Simulation summary

Q: What does BLYP give for the (110) InPd2 surface (space group C2/m) (11.1 Å thick film)?
A: The workfunction is 3.90 eV.

Q: What does MACE-MPA-0 (machine-learned potential) give for Pd4Co2Fe2AsP3 (space group Fmm2)?
A: The isotropic shear modulus μ (Hill approximation) is 60.44 GPa, the Hill Young's modulus EH is 162.6 GPa, the maximum zone-centre phonon frequency ω_max of the modelled cell is 365.4 cm-1, the mixing energy relative to FeCoPd2P2 and FeCoPd2As2 in the P-4m2 structure is 3.485 meV/atom, the polycrystalline Poisson's ratio ν (Hill average) is 0.345 and the polycrystalline P-wave velocity is 5.394 km s⁻¹.

Q: What does PBEsol give for Co substituting for Al (6-fold site) in Nb6Al7 (space group R-3m) (1 in 28)?
A: The ΔE_sub is -0.94 eV.

Task: estimate the r2SCAN result for the (010) surface of V2Ti2O7 (space group P-1) (5.0 Å film).
Answer: maximum site-projected spin moment 1.516 μB

Q: What does vdW-DF-cx give for a neutral S interstitial in Y6BS5 (space group C2/m) (36-atom cell)?
A: The density of states within about 0.4 eV of the Fermi energy is 0.333 states/eV per atom.

Q: What does WC give for the (110) Ga2GeTe surface (space group I-42d) (16.8 Å thick film) (remark: doubtful: it includes the strain energy of another functional's geometry)?
A: The surface energy γ is 0.60 J m⁻².

Task: estimate the PBEsol+DMFT result for the (111) In2Ti6O surface (space group Fm-3m) (4.8 Å thick film).
Answer: largest local d moment surviving at long times in the paramagnet 0.393 μB, largest instantaneous d-electron local moment 1.693 μB and quasiparticle mass renormalization 1.380

Task: estimate the HSE06 result for a neutral La-site vacancy (8-fold site) in ordered Mg0.75Zn0.25La (space group P4/mmm) (32-atom cell, chemical potentials of the pure elements) (remark: doubtful: it includes the strain energy of another functional's geometry).
Answer: formation energy E_f 1.86 eV

Task: estimate the r2SCAN result for the (001) Pt2ZrHfLa2 surface (space group Ibam) (7.0 Å thick film).
Answer: density of states within about 0.2 eV of the Fermi energy 1.159 states/eV per atom

Q: What does SCAN give for a neutral Al-on-Rh antisite in TaRh2Al (space group I4/mmm) (32-atom cell)?
A: The density of states within about 0.4 eV of the Fermi energy is 0.493 states/eV per atom.

Task: estimate the HSE06 result for a neutral Ge-on-Bi antisite defect (5-fold site) in Ba2GeBi5 (space group I4mm) (periodic cell with 32 atoms) (remark: doubtful: the cells may differ in a second way, such as a distortion that only some of them made, so their differences needn't come from the stated change).
Answer: density of states within about 0.4 eV of the Fermi energy 0.408 states/eV per atom

Q: What does HSE06 give for an Al substitutional on Zn (next to 4 Te) in Zn2Cd2STe3 (space group Pm) (1/8 substitution) (remark: doubtful: it includes the strain energy of another functional's geometry)?
A: The ΔE_sub is 1.37 eV.